Calculated properties

| Compound | Space group | Functional | Result |
|---|---|---|---|
| NiPd2 intermetallic | C2/m | r2SCAN meta-GGA | (ρλ)_max (worst transport axis) 14.7 ×10⁻¹⁶ Ω m²; transport spin polarization 35 % |
| strontium scandium fluoride Sr2ScF7 | P21/c | r2SCAN meta-GGA | Sc 3d electron count per atom (filled states) 1.0; centroid of the occupied Sc 3d PDOS (E_VBM = 0) -2.07 eV; F 2p electron count per atom (filled states) 5.7; centroid of the occupied F 2p PDOS (E_VBM = 0) -1.31 eV |
| barium lead tin telluride BaPbSn2Te4 | P2/m | r2SCAN+rVV10 | average QTAIM atomic volume of Ba 28.2 Å^3; average QTAIM atomic volume of Pb 29.6 Å^3; average QTAIM atomic volume of Sn 26.4 Å^3; average QTAIM atomic volume of Te 43.0 Å^3 |
| sodium uranium plutonium telluride Na2UPuTe4 | P2/m | r2SCAN+rVV10 | nearest-neighbour bond length d(Pu–Te) 3.15 Å; nearest-neighbour bond length d(U–Te) 3.15 Å; nearest-neighbour bond length d(Na–Te) 3.22 Å |
| CaLa2Mg6 intermetallic | P6/mmm | r2SCAN meta-GGA | small-sphere absorption in water over the 400–700 nm range 22 μm²/μm³; small-sphere absorption in water over the 700–1350 nm range 5.2 μm²/μm³ |
| strontium rhodium palladium arsenide Sr2RhPd3As4 | P-4m2 | r2SCAN meta-GGA | density of states at the Fermi level 0.59 per eV per atom |
| rubidium niobium bromide Rb3Nb2Br9 | P63/mmc | r2SCAN+rVV10 | average partial charge on rubidium by Bader partitioning 0.87 e; average partial charge on niobium by Bader partitioning 1.60 e; average partial charge on bromine by Bader partitioning -0.65 e |
| cobalt chromium nitride Co3CrN4 | I-42m | r2SCAN meta-GGA | bulk modulus B0 168 GPa |